{"formula": "LiGaAsCl", "sg": "I212121", "case": "-1% biaxial strain in the (010) plane", "xc": "PBE", "lattice constant a [Å]": 5.901, "lattice constant b [Å]": 6.063, "lattice constant c [Å]": 10.43, "density [g/cm³]": 3.331, "mean distance to the nearest neighbour [Å]": 2.420, "shortest distance from Ga to its first shell of neighbours [Å]": 2.390}
{"formula": "NaAuC2N2", "sg": "R-3", "xc": "HSE06@PBE", "calculated smallest direct gap [eV]": 2.059}
{"formula": "monoclinic In₆Te₇", "sg": "No. 11", "xc": "PBEsol", "shortest distance from In to its first shell of neighbours [Å]": 2.833, "longest distance from In to its first shell of neighbours [Å]": 3.658}
{"formula": "Mg7V", "sg": "I4/mmm", "case": "+2.4% biaxial strain in the (110) plane", "xc": "PET-OMat-S (machine-learned potential)", "remark": "doubtful", "energy relative to the unstrained cell [meV/atom]": 1.344, "mean in-plane stress, positive in tension [GPa]": 0.416}
{"formula": "Pt2CoNiSi8", "sg": "R3m", "xc": "SevenNet-l3i5 (machine-learned potential)", "elastic constant C44 [GPa]": 13.13}
{"formula": "Ge₂Al₂S₅", "case": "two-dimensional crystal", "xc": "PBEsol", "formation energy [eV/atom]": -0.7}
{"formula": "hexagonal CoRu₂", "sg": "No. 194", "xc": "PBEsol", "density of states within about 0.2 eV of the Fermi level [states/eV per atom]": 1.011, "spin polarisation near the Fermi level [%]": -1.16, "largest spin moment on one atom [μB]": 1.034, "Drude plasma energy (mean over directions) [eV]": 6.911, "Drude plasma energy (in the basal plane) [eV]": 7.060, "Drude plasma energy (along c) [eV]": 6.604}
{"formula": "orthorhombic ZnMgO₂", "sg": "No. 26", "case": "-0.8% uniaxial strain along [100]", "xc": "r2SCAN", "remark": "doubtful", "hole mass (harmonic mean over directions) [m_e]": 1.168}